Crystal	Case	Functional	Remark	Nuclear quadrupole interaction constant C_Q(¹¹⁵In) [MHz]
a-InGaZnO$_4$ at a low density of 4.75 g/cm³	In atom (bonded to 5 O at 2.08 to 2.20 Å), sample 1, generated by quenching, no defect introduced	HSE06 on r2SCAN geometries	such values missed their lab check, which had only other elements; a learned potential made the glass	246